{"compound": "clean Mo(110)", "system": "ordered monolayer of the thiol C6H5F9S (R-SH → RS* + ½ H2, R = 1H,1H,2H,2H-perfluorohexyl), molecules packed at 2.38 per nm², 1 to a cell", "method": "rev-vdW-DF2", "remark": "not checked against measurements", "reaction energy per molecule (from the uncoated surface and the gas, negative if favourable) [eV]": -2.90, "reaction energy per area (from the uncoated surface and the gas, negative if favourable) [eV/nm²]": -6.9, "work function of the uncoated surface [eV]": 4.83}
{"compound": "bare TiN(100) surface", "system": "ordered monolayer of the phosphonic acid C4H11O3P (R-PO(OH)2 → RPO3* + H2, R = butyl), molecules packed at 3.2 per nm², 2 to a cell", "method": "optB88-vdW on rev-vdW-DF2 geometries", "remark": "not checked against measurements", "reaction energy per molecule (from the uncoated surface and the gas, negative if favourable) [eV]": -3.72}
{"compound": "clean Ir(111)", "system": "ordered monolayer of the thiol C4H10S (R-SH → RS* + ½ H2, R = butyl), molecules packed at 4.49 per nm², 2 to a cell", "method": "BEEF-vdW on rev-vdW-DF2 geometries", "remark": "not checked against measurements; a thicker slab probably binds a little more strongly", "reaction energy per molecule (from the uncoated surface and the gas, negative if favourable) [eV]": -1.50}
{"compound": "clean monoclinic HfO2(-111)", "system": "ordered monolayer of the thiol C7H8S (R-SH → RS* + H*, R = benzyl, H* on a surface anion), molecules packed at 2.29 per nm², 1 to a cell", "method": "r2SCAN+rVV10 on rev-vdW-DF2 geometries", "remark": "not checked against measurements", "reaction energy per molecule (from the uncoated surface and the gas, negative if favourable) [eV]": -2.28}
{"compound": "clean Cu(111)", "system": "ordered monolayer of the carboxylic acid C7H5F9O2 (R-COOH → RCOO* + ½ H2, R = 1H,1H,2H,2H-perfluorohexyl), molecules packed at 3.64 per nm², 2 to a cell", "method": "r2SCAN+rVV10 on rev-vdW-DF2 geometries", "remark": "not checked against measurements", "reaction energy per molecule (from the uncoated surface and the gas, negative if favourable) [eV]": -1.33, "work function of the uncoated surface [eV]": 4.93}
{"compound": "clean W(110)", "system": "ordered monolayer of the phosphonic acid C18H39O3P (R-PO(OH)2 → RPO3* + H2, R = octadecyl), molecules packed at 3.54 per nm², 1 to a cell", "method": "r2SCAN+rVV10 on rev-vdW-DF2 geometries", "remark": "not checked against measurements", "reaction energy per molecule (from the uncoated surface and the gas, negative if favourable) [eV]": -4.99, "work function of the uncoated surface [eV]": 5.02}
{"compound": "pristine (101) face of TiO2 in the anatase structure", "system": "ordered monolayer of the thiol C12H23F3S (R-SH → RS* + H*, R = 12,12,12-trifluorododecyl, H* on a surface anion), molecules packed at 3.45 per nm², 2 to a cell", "method": "r2SCAN+rVV10 on rev-vdW-DF2 geometries", "remark": "not checked against measurements; protons moved, so the layer isn't quite the equation's product", "reaction energy per molecule (from the uncoated surface and the gas, negative if favourable) [eV]": -1.77}
{"compound": "hydroxylated α-Al2O3(0001), with 15.3 bridging OH per nm²", "system": "ordered monolayer of the aminosilane C22H49NSi (O-H* + R-SiMe2(NMe2) → O-SiMe2R* + HNMe2, R = octadecyl), 3.41 molecules per nm², 2 per cell", "method": "optB88-vdW on rev-vdW-DF2 geometries", "remark": "not checked against measurements", "reaction energy per molecule (from the uncoated surface and the gas, negative if favourable) [eV]": -1.42}
{"compound": "clean Au(111)", "system": "ordered monolayer of the alkyne C10H18 (R-C≡CH → RCC* + ½ H2, R = octyl), molecules packed at 4.58 per nm², 1 to a cell", "method": "r2SCAN+rVV10 on rev-vdW-DF2 geometries", "remark": "not checked against measurements; without the herringbone reconstruction", "reaction energy per molecule (from the uncoated surface and the gas, negative if favourable) [eV]": -0.50, "work function of the uncoated surface [eV]": 5.25}
{"compound": "bare wurtzite ZnO(10-10)", "system": "ordered monolayer of the phosphonic acid C12H27O3P (R-PO(OH)2 → RPO3H* + H*, R = dodecyl, H* on a surface anion), molecules packed at 2.98 per nm², 1 to a cell", "method": "r2SCAN+rVV10 on rev-vdW-DF2 geometries", "remark": "not checked against measurements; protons moved, so the layer isn't quite the equation's product", "reaction energy per molecule (from the uncoated surface and the gas, negative if favourable) [eV]": -4.27}
{"compound": "bare Cu2O(111) surface", "system": "ordered monolayer of the phosphonic acid C12H11O3P (R-PO(OH)2 → RPO3H* + H*, R = biphenyl-4-yl, H* on a surface anion), molecules packed at 4.84 per nm², 3 to a cell", "method": "r2SCAN+rVV10 on rev-vdW-DF2 geometries", "remark": "not checked against measurements; a non-stoichiometric surface may be more stable; not every molecule is bonded to the surface; protons moved, so the layer isn't quite the equation's product; includes a rearrangement of the surface", "reaction energy per molecule (from the uncoated surface and the gas, negative if favourable) [eV]": -2.82}
{"compound": "bare monoclinic ZrO2(-111)", "system": "ordered monolayer of the amine C8H19N (R-NH2 → RNH2*, R = octyl), 4.51 molecules per nm², 2 per cell", "method": "BEEF-vdW on rev-vdW-DF2 geometries", "remark": "not checked against measurements", "reaction energy per molecule (from the uncoated surface and the gas, negative if favourable) [eV]": -1.05}
{"compound": "clean Ag(111)", "system": "ordered monolayer of the carboxylic acid C19H38O2 (R-COOH → RCOO* + ½ H2, R = octadecyl), molecules packed at 3.97 per nm², 2 to a cell", "method": "rev-vdW-DF2", "remark": "not checked against measurements", "reaction energy per molecule (from the uncoated surface and the gas, negative if favourable) [eV]": -1.68, "reaction energy per area (from the uncoated surface and the gas, negative if favourable) [eV/nm²]": -6.7, "work function of the uncoated surface [eV]": 4.77}
{"compound": "clean Co(0001)", "system": "ordered monolayer of the phosphonic acid C12H27O3P (R-PO(OH)2 → RPO3H* + ½ H2, R = dodecyl), molecules packed at 3.81 per nm², 1 to a cell", "method": "r2SCAN+rVV10 on rev-vdW-DF2 geometries", "remark": "not checked against measurements", "reaction energy per molecule (from the uncoated surface and the gas, negative if favourable) [eV]": -2.82, "work function of the uncoated surface [eV]": 5.12}
{"compound": "α-cristobalite SiO2(101) slab with a single-silanol surface coverage of 4.9 per nm²", "system": "ordered monolayer of the aminosilane C15H36N2Si (O-H* + R-SiMe2(NMe2) → O-SiMe2R* + HNMe2, R = 11-aminoundecyl), molecules packed at 2.45 per nm², 2 to a cell", "method": "rev-vdW-DF2", "remark": "not checked against measurements", "reaction energy per molecule (from the uncoated surface and the gas, negative if favourable) [eV]": -1.60, "reaction energy per area (from the uncoated surface and the gas, negative if favourable) [eV/nm²]": -3.9}
{"compound": "bare Ru(0001)", "system": "ordered monolayer of the carboxylic acid C12H24O3 (R-COOH → RCOO* + ½ H2, R = 11-hydroxyundecyl), 3.97 molecules per nm², 1 per cell", "method": "BEEF-vdW on rev-vdW-DF2 geometries", "remark": "not checked against measurements", "reaction energy per molecule (from the uncoated surface and the gas, negative if favourable) [eV]": -1.66, "work function of the uncoated surface [eV]": 5.23}